Calculated properties

| Crystal | Symmetry | Case | Method | Remark | Result |
|---|---|---|---|---|---|
| PtPdZn4 (110) | C2/m, No. 12 | 13.4 Å thick film | N12 | - | density of states N(E) averaged over approximately EF ± 0.2 eV 0.335 states/eV per atom |
| Ti2NbRu3 | P4/mmm, No. 123 | Pd at the Ru position (site 3 of 4), 4.17% Pd-doped | r2SCAN | doubtful: the cells may differ in a second way, such as a distortion that only some of them made, so their differences needn't come from the stated change | average bond length at the dopant site (8 nearest neighbors) 2.690 Å |
| MgTiAu4 | - | (010) film, ~9 Å thick ({001} of the parent tetragonal lattice) | vdW-DF3-opt2 | - | WF 5.2 eV |
| BaRh2Zn | R-3m | (10-10) surface, 7.7 Å film | HISS+SOC | - | WF 3.2 eV |
| CuAuBi2Te6 | Cm, No. 8 | - | HSE06 | - | density 7.167 g/cm3; ⟨dNN⟩ 2.750 Å; unit cell dimension a 19.91 Å; b 4.517 Å; unit-cell edge length c 7.443 Å; ∠(a, c) of the conventional cell 90.02 ° |
| FrNa2Bi | - | (010) film, about 8 Å thick (on the ordered crystal's own axes), with Li for the outermost Na | TASK | - | E_vac − E_VBM 3.0 eV |
| Ti2RuRh | Fm-3m, No. 225 | neutral H in an interstitial position, supercell size: 32 atoms | r2SCAN | - | density of states N(E) averaged over approximately EF ± 0.4 eV 0.826 states/eV per atom |
| CuNi5Te8 | I-4m2 | - | GAM | - | density of states N(E) averaged over approximately EF ± 0.4 eV 0.673 states/eV per atom |
| V5Sb4 | I4/m, No. 87 | - | optPBE-vdW | doubtful: it includes the strain energy of another functional's geometry | formation energy from the elements -0.1 eV per atom |
| La3N2S | P-3m1, No. 164 | neutral C in an interstitial position, supercell size: 24 atoms | r2SCAN | - | density of states N(E) averaged over approximately EF ± 0.4 eV 0.223 states/eV per atom |
| Co2Ni2Cu | P-3m1 | - | r2SCAN | - | magnetization M 1.0 Bohr magnetons per atom |
| TiMo2Al8 | Cm | Fe substituting for Mo (next to 12 Al), 1 in 10 | r2SCAN | - | energy of substitution 1.1 eV |
| Ni4AgAl5 (110) | P4/mmm, No. 123 | 6.1 Å thick film | BEEF-vdW | doubtful: it includes the strain energy of another functional's geometry | specific surface energy 1.5 J/m^2 |
| RbKSc2S4 | P-6m2, No. 187 | Lu at the Sc position, site fraction 1/8 | PET-OMat-S (machine-learned potential) | - | energy of substitution -0.4 eV |
| Hf2ZrCr2N5 | R-3m, No. 166 | neutral N vacancy (next to 6 Cr), 40-atom host supercell, chemical potentials taken from the elemental phases | PET-OMat-S (machine-learned potential) | - | ΔEf 1.4 eV |
| Ti2Nb3N5 | C2/m | (010) surface, 4.3 Å film | BLYP | doubtful: it includes the strain energy of another functional's geometry | specific surface energy 0.8 J/m^2 |